Simulation summary

## tetragonal Fe7Zn (I4/mmm, tetragonal)
r²SCAN results
wavelength of the reflectance dip: 470 nm
minimum reflectance of the dip: 49 %

## trigonal Ti3Ni4Ga2 (P-3m1, trigonal)
r²SCAN results
per-atom electron population of the occupied Ga(4p) states: 2.8
occupied Ga 4p band center relative to the Fermi level: -3.53 eV